Computed values

rev-vdW-DF2//r2SCAN+rVV10 gives the etch step (*O)3Si(OH) + HF(g) + HF(g) → (*O)2SiF(OH) + *OH + HF(g) (HF breaking the Si-O back bond, with a second HF as the proton's relay) on amorphous SiO2 slab with an areal density of 4.1 OH per nm² (at a site where one Si atom starts bonded to O at 1.59, O at 1.61, O at 1.64, O at 1.65 Å, 1.45 nm² cell) (remark: r2SCAN+rVV10 missed its lab check on barriers; a higher saddle may lie on the way; one patch of a glass that a learned potential made; one site of one small amorphous model; the saddle covers only part of the step; the surface is metastable, as it has a lower form) an activation energy E_a, referenced to the adsorbed state of 1.28 eV.
RPBE//r2SCAN+rVV10 predicts that the etch step (*Ge)2GeBr2 + HF(g) → (*Ge)GeBr2F + *GeH (HF breaking the Ge-Ge back bond; once the site has reacted with 1 Br2) on Ge(111) with one Br on each top Ge atom (1.25 nm² cell) (remark: r2SCAN+rVV10 missed its lab check on barriers; a barrierless path may exist; a higher saddle may lie on the way; an adsorbed atom starts beneath the surface; includes the strain of a crowded layer; other bonds change too; the path was followed in a higher electronic state; the saddle covers only a later part of the step) has an energy barrier from the start of the reaction path of 1.82 eV and a saddle-point energy relative to the separated reactants of -0.94 eV.